Computed values

When F on the P site in zinc blende BP in No. 216 (charge -1, 1 unpaired electron, F relaxed off the site, no free-carrier scattering, 1e20 defects/cm³) is calculated with r2SCAN + T-matrix and Boltzmann transport (remark: this method missed its lab check on dopants that give free carriers; leaves out scattering by the defect's spin or reorientation), the mean inverse phonon lifetime at 1.5 THz from defect-induced force-constant changes alone is 0.20 ns⁻¹, the mean inverse phonon lifetime at 2 THz from defect-induced force-constant changes alone is 0.69 ns⁻¹, the mean inverse phonon lifetime at 3 THz from defect-induced force-constant changes alone is 6.1 ns⁻¹, the mean inverse phonon lifetime at 4 THz from defect-induced force-constant changes alone is 240 ns⁻¹, the mean inverse phonon lifetime at 6 THz from defect-induced force-constant changes alone is 130 ns⁻¹ and the mean inverse phonon lifetime at 8 THz from defect-induced force-constant changes alone is 130 ns⁻¹. When interstitial Na in wurtzite GaN in P63mc (charge +1, no free-carrier scattering, 1e20 defects/cm³) is calculated with PBEsol (partly with r2SCAN force constants) + T-matrix and Boltzmann transport (remark: the same calculation in r2SCAN missed its lab check on dopants that give free carriers; the defect's scattering is probably a little low), the mean inverse phonon lifetime at 1 THz from defect-induced force-constant changes alone is 0.034 ns⁻¹, the mean inverse phonon lifetime at 1.5 THz from defect-induced force-constant changes alone is 0.18 ns⁻¹, the mean inverse phonon lifetime at 2 THz from defect-induced force-constant changes alone is 0.60 ns⁻¹, the mean inverse phonon lifetime at 3 THz from defect-induced force-constant changes alone is 4.3 ns⁻¹, the mean inverse phonon lifetime at 4 THz from defect-induced force-constant changes alone is 55 ns⁻¹ and the mean inverse phonon lifetime at 6 THz from defect-induced force-constant changes alone is 86 ns⁻¹. When an interstitial Al atom in zinc blende GaP (charge +1, no free-carrier scattering, 1e20 defects/cm³) is calculated with PBEsol (partly with r2SCAN force constants) + T-matrix and Boltzmann transport (remark: the same calculation in r2SCAN missed its lab check on dopants that give free carriers; the defect's scattering is probably a little low), the mean inverse phonon lifetime at 0.5 THz from defect-induced force-constant changes alone is 0.022 ns⁻¹, the mean inverse phonon lifetime at 1 THz from defect-induced force-constant changes alone is 0.49 ns⁻¹, the mean inverse phonon lifetime at 1.5 THz from defect-induced force-constant changes alone is 6.7 ns⁻¹, the mean inverse phonon lifetime at 2 THz from defect-induced force-constant changes alone is 120 ns⁻¹ and the mean inverse phonon lifetime at 3 THz from defect-induced force-constant changes alone is 85 ns⁻¹. When Si on the Zn site in cubic Te1 Zn1 in No. 216 (neutral, Si relaxed off the site, like an interstitial beside a vacancy, 1e20 defects/cm³) is calculated with r2SCAN + T-matrix and Boltzmann transport (remark: this method missed its lab check), the mean inverse phonon lifetime at 0.5 THz from defect-induced force-constant changes alone is 0.19 ns⁻¹, the mean inverse phonon lifetime at 1 THz from defect-induced force-constant changes alone is 6.7 ns⁻¹, the mean inverse phonon lifetime at 1.5 THz from defect-induced force-constant changes alone is 55 ns⁻¹ and the mean inverse phonon lifetime at 2 THz from defect-induced force-constant changes alone is 58 ns⁻¹. When Br on the O site in monoclinic Ga2O3 (threefold (two octahedral Ga neighbors) O site, charge +1, no free-carrier scattering, 1e20 defects/cm³) is calculated with r2SCAN + T-matrix and Boltzmann transport (remark: this method missed its lab check on dopants that give free carriers; the defect's scattering is probably a little low), the mean inverse phonon lifetime at 1.5 THz from defect-induced force-constant changes alone is 2.0 ns⁻¹, the mean inverse phonon lifetime at 2 THz from defect-induced force-constant changes alone is 13 ns⁻¹, the mean inverse phonon lifetime at 3 THz from defect-induced force-constant changes alone is 58 ns⁻¹, the mean inverse phonon lifetime at 4 THz from defect-induced force-constant changes alone is 76 ns⁻¹ and the mean inverse phonon lifetime at 6 THz from defect-induced force-constant changes alone is 84 ns⁻¹. We ran r2SCAN + T-matrix and Boltzmann transport on As on the Ga site in rhombohedral Ga1 In1 O4 Zn1 in No. 160 (ordered model, charge +2, no free-carrier scattering, 1e20 defects/cm³) (remark: this method missed its lab check on dopants that give free carriers; the defect's scattering is probably a little low; the real, disordered material conducts heat much less well) and found that its mean inverse phonon lifetime at 0.5 THz from defect-induced force-constant changes alone is 0.0079 ns⁻¹. We ran PBEsol (partly with r2SCAN force constants) + T-matrix and Boltzmann transport on interstitial Si in alpha-Al2O3 in R-3c (charge +2, no free-carrier scattering, 1e20 defects/cm³) (remark: the same calculation in r2SCAN missed its lab check on dopants that give free carriers; the defect's scattering is probably a little low) and found that its mean inverse phonon lifetime at 2 THz from defect-induced force-constant changes alone is 3.1 ns⁻¹, its mean inverse phonon lifetime at 3 THz from defect-induced force-constant changes alone is 19 ns⁻¹, its mean inverse phonon lifetime at 4 THz from defect-induced force-constant changes alone is 90 ns⁻¹, its mean inverse phonon lifetime at 6 THz from defect-induced force-constant changes alone is 370 ns⁻¹, its mean inverse phonon lifetime at 8 THz from defect-induced force-constant changes alone is 300 ns⁻¹ and its mean inverse phonon lifetime at 12 THz from defect-induced force-constant changes alone is 280 ns⁻¹. We ran PBEsol (partly with r2SCAN force constants) + T-matrix and Boltzmann transport on Fe on Al's site in zinc-blende AlP in F-43m (neutral, 5 unpaired electrons, 1e20 defects/cm³) (remark: the same calculation in r2SCAN missed its lab check; leaves out scattering by the defect's spin or reorientation) and found that its mean inverse phonon lifetime at 1 THz from defect-induced force-constant changes alone is 0.070 ns⁻¹, its mean inverse phonon lifetime at 1.5 THz from defect-induced force-constant changes alone is 0.40 ns⁻¹, its mean inverse phonon lifetime at 2 THz from defect-induced force-constant changes alone is 1.4 ns⁻¹, its mean inverse phonon lifetime at 3 THz from defect-induced force-constant changes alone is 10 ns⁻¹, its mean inverse phonon lifetime at 4 THz from defect-induced force-constant changes alone is 29 ns⁻¹ and its mean inverse phonon lifetime at 6 THz from defect-induced force-constant changes alone is 41 ns⁻¹.